Calculated properties

r2SCAN predicts that Hf6Be15B8 [#225] has a total magnetic moment per atom of 0.00 μ_B/atom.
r²SCAN+rVV10 gives ThAsTe [#139] a volume of 27.2 A^3/atom.
a switching path (energies and Berry phases in r²SCAN+U) gives Li2CdMnF6 [#146] an intrinsic coercive field of 41.6 MV/cm.
a calculation of masses (PBEsol's bands fitted to HSE06's, without spin-orbit coupling) predicts that CaB3C4N [#25] (carriers: electrons) has a minimum vertical separation between the two lowest conduction bands near the CBM (HSE06) of 1.29 eV.
vdW-DF-cx predicts that Tl2ZnSe2S2 [C2] has a total magnetic moment per atom of 0.00 μ_B/atom.
r²SCAN+rVV10 predicts that Mg2SbI [#164] has an electron band mass of 0.51 mₑ.
r2SCAN gives RbLiHg2Sb2 [#164] a crystal density of 6.71 g/cm³, a signed distance to the hull of all other phases (positive above) of 32 meV per atom, an E_coh per atom of 1.76 eV per atom and a density of states at the Fermi energy of 0.06 per eV per atom.
PBEsol predicts that YAl2Si2 [P-3m1] has a PBEsol orientation-averaged coefficient of linear thermal expansion α at 300 K in the full quasiharmonic approximation of 10.5 ppm/K, a PBEsol thermal expansion mode cancellation ratio −α_neg/α_pos at 300 K of 0.0 % and an absolute value of the average CLTE at 300 K, calculated with PBEsol of 10.1 ppm/K.